DFT results

HSE06 run on Cd3LiLu2Mn2S13Tl3Zn3 (P3m1) finished: calculated minimum direct band gap = 2.11 eV
r²SCAN run on LiCo3C (Pm-3m) finished: formation energy = 0.14 eV atom⁻¹
r²SCAN run on AlMnSi2 (P2_1/m) finished: atomic volume = 15.5 Å³/atom
r2SCAN+rVV10 run on In2Mg3Te6 (C2) finished: formation energy = -0.74 eV atom⁻¹
r²SCAN run on Co2Rh (P6_3/mmc) finished: atomic volume = 12.0 Å³/atom
r²SCAN run on Al3Ca2Mn(01-12) slab (R-3m) finished: surface energy γ = 1.14 J/m^2
r2SCAN+rVV10 run on As3Ga2Sb (Cm) finished: atomic volume = 23.9 Å³/atom
r²SCAN run on GaLi3P2 (Cmce) finished: mass density = 2.57 g cm⁻³, energy above the lowest-energy combination of other phases = -40 meV per atom, E_coh = 3.14 eV atom⁻¹; vs experiment: GaLi3P2 (fluorite type): density 2.48 g/cm³
r2SCAN linear response run on cobalt monoxide (C2/m) finished: mean-field Néel temperature T_N from linear-response theory = 504 K
r2SCAN+U run on RbCuCoO2 (P21) finished: atomic volume = 18.9 Å³/atom
r2SCAN+rVV10 run on SrInAlO4 (P212121) finished: mass density = 5.34 g cm⁻³, energy above the lowest-energy combination of other phases = 70 meV per atom, E_coh = 5.59 eV atom⁻¹
r2SCAN with spin-orbit coupling in second variation run on Fe3GeW2 (P6_3/mmc) finished: r2SCAN m_orb at the site with the largest local moment = 0.109 Bohr magnetons
r2SCAN+rVV10 run on Mg3O2(SeO3) (P2/c) finished: magnetic moment = 0.00 μ_B/atom
HSE06 run on lead nickelate (R3c) finished: highest magnetic moment on any atom = 1.69 Bohr magnetons, magnetization = 0.00 T, E(lowest non-FM order) − E(FM) = -35 meV per magnetic atom
r2SCAN+U run on LuFe2CrO6 (P1) finished: atomic volume = 10.6 Å³/atom
PBEsol+DMFT at 600 K with a fixed double counting, paramagnetic run on Na3Nb4O24Sr5V4 (C2), double counting: fixed, bands: pbesol, kelvin: 600 finished: charge gap of the paramagnetic DMFT solution = 0.0 eV, ratio of the DMFT effective mass to the band mass = 3.52, γ_DMFT per f.u. = 257.8 mJ/(mol K²), maximum persistent local magnetic moment along one axis in the paramagnetic state (DMFT) = 1.06 Bohr magnetons, max. local √⟨m_z²⟩ (DMFT) = 1.72 Bohr magnetons